{"formula": "Au₆CuAgSn₆", "sg": "No. 146", "xc": "vdW-DF3-opt1", "remark": "doubtful: it includes the strain energy of another functional's geometry", "mixing energy relative to Au₃AgSn₃ and Au₃CuSn₃ in the R3̄ structure [meV per atom]": -0.349}